r²SCAN gives Ga₃Pd₂Sr (P6/mmm, hexagonal) an intrinsic resistivity at 300 K of 27.4 uOhm cm.

GGA-PBEsol predicts that Au (Fm3̄m, cubic) (-3% [001] uniaxial strain) (remark: doubtful: the k-mesh, or the interpolation on it, may be too coarse) has an intrinsic resistivity at 300 K of 2.4 uOhm cm. In experiments on unstrained Au (fcc, Fm-3m), the resistivity is 2.2 μΩ cm (293 K).

GGA-PBEsol predicts that alpha-AuTi has an intrinsic resistivity at 300 K of 15.5 uOhm cm.

GGA-PBEsol predicts that AuTaTi₂ (Ama2, orthorhombic) has an intrinsic resistivity at 300 K of 37.3 uOhm cm.

GGA-PBEsol gives HfAuZn2 (Fm-3m) an intrinsic resistivity at 300 K of 95.0 uOhm cm.

GGA-PBEsol gives CuAgLaCa (F4̄3m, cubic) an intrinsic resistivity at 300 K of 27.3 uOhm cm.

r²SCAN predicts that InAg₂Ba₂ (Immm, orthorhombic) has an intrinsic resistivity at 300 K of 56.4 uOhm cm.

r²SCAN predicts that CuHfGe (P4/nmm, tetragonal) has an intrinsic resistivity at 300 K of 12.0 uOhm cm.

r²SCAN gives W₃HfTa₂ (Cmmm, orthorhombic) (fixed Ta₂NbW₃ cell) an intrinsic resistivity at 300 K of 14.5 uOhm cm.

r²SCAN predicts that Rh₂BaSi (R3̄m, rhombohedral) has an intrinsic resistivity at 300 K of 24.7 uOhm cm.

r²SCAN predicts that HfVGa (Imma) has an intrinsic resistivity at 300 K of 79.3 uOhm cm.

GGA-PBEsol gives RuRh (Pmmn) an intrinsic resistivity at 300 K of 8.5 uOhm cm.

GGA-PBEsol gives PdAuY₂ (Fm3̄m, cubic) (fixed Y₂RhPd cell) an intrinsic resistivity at 300 K of 21.1 uOhm cm.

r²SCAN gives Ag₄V₃ (P6/mmm, hexagonal) an intrinsic resistivity at 300 K of 54.8 uOhm cm.

GGA-PBEsol predicts that CdTaTi₂ (Fm3̄m, cubic) has an intrinsic resistivity at 300 K of 43.9 uOhm cm.

GGA-PBEsol gives ZrMg₃ (P6̄m2, hexagonal) an intrinsic resistivity at 300 K of 19.2 uOhm cm.